At the PBEsol ΔSCF on r2SCAN+rVV10 geometries level, a surface Co atom (bonded to 9 Co, and to Ge of the adsorbate; level with the adsorbate-free surface's top heavy atom; one of 2 alike) beside reacted GeCl4 (split into Ge (on Co) and 4 × Cl (on Co)) on adsorbate-free Co (0001) facet (coverage 1.19 per nm²) (remark: its lab check passed, but had no case like this; its calibration, in a metal, may not carry over; other products may be lower; about the mean of a spin-split line) shows a core-level Co 2p3/2 binding energy (from the Fermi level, calibrated to one measured line) of 778.22 eV.